First-principles data

formula, symmetry, case, functional, remark, surface energy σ [J m⁻²]
(10-10) trigonal CdZn2S3 surface, P31m, thickness t = 11.7 Å, SG4, doubtful: it includes the strain energy of another functional's geometry, 0.35
(001) monoclinic BaTeO4 surface, P21/c, thickness t = 13.5 Å, DFT-r2SCAN, -, 0.50